crystal; space group; theory; atomic volume [Å³/atom]
RuNi₉Ti₂; P4/mmm, No. 123; r2SCAN; 11.5
Rh3Se4; C2/m; r2SCAN; 18.6
AlRuNiHf; F4̄3m, No. 216; r2SCAN; 14.6
In₄FeCa; Pmma, No. 51; r2SCAN; 23.2
ScFeCsSe₃; Cmcm, No. 63; r2SCAN+rVV10; 27.3
PaPbRb₂Se₄; P2/m, No. 10; r2SCAN+rVV10; 32.3
Mg5Au4Zn; P4/mmm; r2SCAN; 17.5
InCaKTe₃; Cmcm, No. 63; r2SCAN+rVV10; 35.5